DFT results

Zr₃Hf₂N₅ (space group I4/mmm) was studied in SevenNet-0 (machine-learned potential), where its elastic stiffness c44 equals 73.91 GPa, its Poisson's ratio (Voigt–Reuss–Hill average) equals 0.338, its polycrystalline P-wave velocity equals 6.455 km s⁻¹, its transverse sound velocity vt of the polycrystalline aggregate equals 3.194 km s⁻¹ and its elastic-constant Debye temperature TD equals 465.5 K.

Within MACE-MPA-0 (machine-learned potential), Nb2Cu3Ti (space group P63/mmc) is found to have an elastic stiffness c44 of 42.38 GPa, a Poisson's ratio (Voigt–Reuss–Hill average) of 0.353, a polycrystalline P-wave velocity of 5.072 km s⁻¹, a transverse sound velocity vt of the polycrystalline aggregate of 2.419 km s⁻¹ and an elastic-constant Debye temperature TD of 330.1 K.

Within MACE-MPA-0 (machine-learned potential), AlCo₂V (space group P4/mmm) is found to have an elastic stiffness c44 of 104.6 GPa and a Poisson's ratio (Voigt–Reuss–Hill average) of 0.379.

Within GFN1-xTB (tight binding), niobium monosulfide (space group I4₁md) (remark: doubtful: it relaxed to a cell whose proportions differ from the given one's by over 8%) is found to have an elastic stiffness c44 of 28.60 GPa.

Within SevenNet-l3i5 (machine-learned potential), Nb₃Ta₅ (space group P4/mmm) is found to have an elastic stiffness c44 of 7.57 GPa, a Poisson's ratio (Voigt–Reuss–Hill average) of 0.462, a polycrystalline P-wave velocity of 3.964 km s⁻¹, a transverse sound velocity vt of the polycrystalline aggregate of 1.059 km s⁻¹ and an elastic-constant Debye temperature TD of 136.5 K.

Within PET-MAD-S 1.6 (machine-learned potential), InScPo₂ (space group P3̄m1) is found to have an elastic stiffness c44 of 33.18 GPa, a Poisson's ratio (Voigt–Reuss–Hill average) of 0.196, a polycrystalline P-wave velocity of 3.018 km s⁻¹, a transverse sound velocity vt of the polycrystalline aggregate of 1.855 km s⁻¹ and an elastic-constant Debye temperature TD of 188.6 K.

Co₂Mg₂Si (space group P4/mbm) (cell parameters taken from Mg₂Co₂Ge) was studied in SevenNet-l3i5 (machine-learned potential), where its elastic stiffness c44 equals 39.32 GPa, its Poisson's ratio (Voigt–Reuss–Hill average) equals 0.337, its polycrystalline P-wave velocity equals 5.449 km s⁻¹, its transverse sound velocity vt of the polycrystalline aggregate equals 2.705 km s⁻¹ and its elastic-constant Debye temperature TD equals 366.6 K.

Within MACE-MPA-0 (machine-learned potential), W₂ZrTa₃C₃ (space group P3m1) (remark: doubtful: the cell is unstable against strain in DFT) is found to have an elastic stiffness c44 of 57.83 GPa, a Poisson's ratio (Voigt–Reuss–Hill average) of 0.342, a polycrystalline P-wave velocity of 5.144 km s⁻¹, a transverse sound velocity vt of the polycrystalline aggregate of 2.524 km s⁻¹ and an elastic-constant Debye temperature TD of 352.6 K.